gas-phase Ir(Me-amd)(CO)₂ + O -> Ir(CH₃NC(CH₂)NCH₃)(CO)₂ + OH, Me-amd: N,N'-dimethylacetamidinate
functional: PBE0-D3(BJ)//ωB97X-D3(BJ)
remark: the same calculation in ωB97M-V missed its lab check on transition metals' reaction enthalpies
heat of reaction ΔH at 298 K: -37.6 kJ/mol

gas-phase silylation Cu(iPr-amd) + Si2Cl6 → Cu(SiCl3) + SiCl3N(C(CH3)(NCH(CH3)2))(CH(CH3)2), iPr-amd: N,N'-diisopropylacetamidinate
functional: PW6B95-D3(BJ)//ωB97X-D3(BJ)
remark: not checked against measurements
heat of reaction ΔH at 298 K: -106.2 kJ/mol

formation of CrO(SiH₂ClO)Cl₃ from CrO₂Cl₂ and SiH₂Cl₂ via gas-phase addition
functional: PW6B95-D3(BJ)//ωB97X-D3(BJ)
remark: not checked against measurements
heat of reaction ΔH at 298 K: 62.2 kJ/mol

gas-phase protolysis Pt(MeCp)(CH3)3 + CH3CH2OH → Pt(CH3CH2O)(MeCp)(CH3)2 + CH4
functional: ωB97M-V//ωB97X-D3(BJ)
remark: this method missed its lab check on transition metals' reaction enthalpies
heat of reaction ΔH at 298 K: 21.7 kJ/mol
reaction free energy ΔG at 100 °C and 1 bar: 37.6 kJ/mol
reaction free energy ΔG at 200 °C and 1 bar: 41.8 kJ/mol
reaction free energy ΔG at 300 °C and 1 bar: 46.1 kJ/mol
reaction free energy ΔG at 400 °C and 1 bar: 50.3 kJ/mol

oxidative addition reaction Rh(Me-amd)(CO)₂(g) + HF(g) → RhH(Me-amd)F(CO)₂(g), Me-amd: N,N'-dimethylacetamidinate
functional: ωB97M-V//ωB97X-D3(BJ)
remark: this method missed its lab check on transition metals' reaction enthalpies; a species has a lower, rearranged form
heat of reaction ΔH at 298 K: 53.0 kJ/mol
reaction free energy ΔG at 100 °C and 1 bar: 107.3 kJ/mol
reaction free energy ΔG at 200 °C and 1 bar: 121.8 kJ/mol
reaction free energy ΔG at 300 °C and 1 bar: 136.2 kJ/mol
reaction free energy ΔG at 400 °C and 1 bar: 150.5 kJ/mol

gas-phase conversion of VCl₄ to V(SiHCl₂)Cl₃ via silylation by SiH₂Cl₂ with release of HCl
functional: CCSD(T)//ωB97X-D3(BJ)
remark: not checked against measurements
heat of reaction ΔH at 298 K: 101.3 kJ/mol

gas-phase CH₃CH₂I activation by IrCl₃ through oxidative addition to yield Ir(C₂H₅)Cl₃I
functional: ωB97M-V//ωB97X-D3(BJ)
remark: this method missed its lab check on transition metals' reaction enthalpies; strong spin-orbit coupling is left out; the path may end in a higher isomer of the product
heat of reaction ΔH at 298 K: -79.8 kJ/mol
reaction free energy ΔG at 100 °C and 1 bar: -6.3 kJ/mol
reaction free energy ΔG at 200 °C and 1 bar: 13.5 kJ/mol
reaction free energy ΔG at 300 °C and 1 bar: 33.0 kJ/mol
reaction free energy ΔG at 400 °C and 1 bar: 52.3 kJ/mol

the gas-phase protolysis HfI4 + HCOOH → Hf(HCOO)I3 + HI
functional: CCSD(T)//ωB97X-D3(BJ)
remark: the same calculation in ωB97M-V missed its lab check on transition metals' reaction enthalpies
heat of reaction ΔH at 298 K: -14.6 kJ/mol

the gas-phase insertion Pt(CH3)2(cod) + SiHCl → Pt(SiHClCH3)(CH3)(cod), cod: 1,5-cyclooctadiene
functional: PBE0-D3(BJ)//ωB97X-D3(BJ)
remark: the same calculation in ωB97M-V missed its lab check on transition metals' reaction enthalpies
heat of reaction ΔH at 298 K: -316.7 kJ/mol

the gas-phase oxidative addition RhH(CO)3 + HF → RhH2F(CO)3
functional: ωB97M-V//ωB97X-D3(BJ)
remark: this method missed its lab check on transition metals' reaction enthalpies
heat of reaction ΔH at 298 K: 47.3 kJ/mol
reaction free energy ΔG at 100 °C and 1 bar: 99.0 kJ/mol
reaction free energy ΔG at 200 °C and 1 bar: 113.1 kJ/mol
reaction free energy ΔG at 300 °C and 1 bar: 127.2 kJ/mol
reaction free energy ΔG at 400 °C and 1 bar: 141.3 kJ/mol

gas-phase reaction of YCl₃ with CH₃CH(CH₃)OH to form Y(CH₃CH(CH₃)O)Cl₂ by proton transfer and HCl elimination
functional: CCSD(T)//ωB97X-D3(BJ)
remark: the same calculation in ωB97M-V missed its lab check on transition metals' reaction enthalpies
heat of reaction ΔH at 298 K: 22.1 kJ/mol

vapor-phase ligand metathesis of Ti(CH₃)Cl₃ with SiH₂Cl₂ giving TiHCl₃ and SiHCl₂CH₃
functional: PW6B95-D3(BJ)//ωB97X-D3(BJ)
remark: not checked against measurements
heat of reaction ΔH at 298 K: 3.6 kJ/mol

the gas-phase protolysis W(NH2)3Br2 + NH3 → W(NH2)4Br + HBr
functional: PW6B95-D3(BJ)//ωB97X-D3(BJ)
remark: the same calculation in ωB97M-V missed its lab check on transition metals' reaction enthalpies; strong spin-orbit coupling is left out
heat of reaction ΔH at 298 K: 71.3 kJ/mol

gas-phase abstraction Pt(CH3)2(cod) + F → Pt(cyclo[CH2CH2CHCHCH2CHCHCH])(CH3)2 + HF, cod: 1,5-cyclooctadiene
functional: ωB97M-V//ωB97X-D3(BJ)
remark: this method missed its lab check on transition metals' reaction enthalpies
heat of reaction ΔH at 298 K: -186.8 kJ/mol
reaction free energy ΔG at 100 °C and 1 bar: -198.4 kJ/mol
reaction free energy ΔG at 200 °C and 1 bar: -201.6 kJ/mol
reaction free energy ΔG at 300 °C and 1 bar: -204.9 kJ/mol
reaction free energy ΔG at 400 °C and 1 bar: -208.2 kJ/mol

gas-phase protolysis Mo(CH2CHCH2)Cp(CO)2 + H2O2 → Mo(OOH)Cp(CO)2 + CH3CHCH2
functional: r2SCAN-D4//ωB97X-D3(BJ)
remark: the same calculation in ωB97M-V missed its lab check on transition metals' reaction enthalpies
heat of reaction ΔH at 298 K: 15.0 kJ/mol

the gas-phase protolysis Rh(C2H4)2Cp + CH3SH → Rh(C2H4)2(CH3S) + CpH
functional: r2SCAN-D4//ωB97X-D3(BJ)
remark: the same calculation in ωB97M-V missed its lab check on transition metals' reaction enthalpies
heat of reaction ΔH at 298 K: 108.0 kJ/mol

ligand exchange Mo(N(CH₃)₂)4 + Si₂H₆ → MoH(N(CH₃)₂)3 + CH₃N(CH₃)SiH₂SiH₃ in the gas phase
functional: PBE0-D3(BJ)//ωB97X-D3(BJ)
remark: not checked against measurements
heat of reaction ΔH at 298 K: 36.4 kJ/mol

vapor-phase ligand metathesis of ZrCl₄ with GeH₄ giving ZrHCl₃ and GeH₃Cl
functional: CCSD(T)//ωB97X-D3(BJ)
remark: not checked against measurements
heat of reaction ΔH at 298 K: 138.7 kJ/mol

the gas-phase oxygen transfer Rh(acac)(cod) + N2O → RhO(acac)(cod) + N2, acac: acetylacetonate, cod: 1,5-cyclooctadiene
functional: r2SCAN-D4//ωB97X-D3(BJ)
remark: the same calculation in ωB97M-V missed its lab check on transition metals' reaction enthalpies
heat of reaction ΔH at 298 K: 36.2 kJ/mol

protonolysis reaction RhCl(PF₃)₂(g) + H₂O₂(g) → Rh(OOH)(PF₃)₂(g) + HCl(g)
functional: ωB97M-V//ωB97X-D3(BJ)
remark: this method missed its lab check on transition metals' reaction enthalpies
heat of reaction ΔH at 298 K: 26.9 kJ/mol
reaction free energy ΔG at 100 °C and 1 bar: 36.9 kJ/mol
reaction free energy ΔG at 200 °C and 1 bar: 39.3 kJ/mol
reaction free energy ΔG at 300 °C and 1 bar: 41.5 kJ/mol
reaction free energy ΔG at 400 °C and 1 bar: 43.6 kJ/mol

the gas-phase protolysis Sn(N(CH3)2)4 + HI → Sn(N(CH3)2)3I + HN(CH3)2
functional: PW6B95-D3(BJ)//ωB97X-D3(BJ)
heat of reaction ΔH at 298 K: -124.7 kJ/mol

protonolysis reaction Ir(CH₃O)F₅(g) + CH₃OH(g) → Ir(CH₃O)₂F₄(g) + HF(g)
functional: PBE0-D3(BJ)//ωB97X-D3(BJ)
remark: the same calculation in ωB97M-V missed its lab check on transition metals' reaction enthalpies; strong spin-orbit coupling is left out
heat of reaction ΔH at 298 K: -54.5 kJ/mol

gas-phase abstraction TaH3Cp2 + CH3 → TaH2Cp2 + CH4
functional: PW6B95-D3(BJ)//ωB97X-D3(BJ)
remark: the same calculation in ωB97M-V missed its lab check on transition metals' reaction enthalpies; strong spin-orbit coupling is left out
heat of reaction ΔH at 298 K: -176.1 kJ/mol

gas-phase ligand exchange V(N(CH3)2)4 + AlCl3 → V(N(CH3)2)3Cl + Al(N(CH3)2)Cl2
functional: r2SCAN-D4//ωB97X-D3(BJ)
remark: not checked against measurements
heat of reaction ΔH at 298 K: -29.0 kJ/mol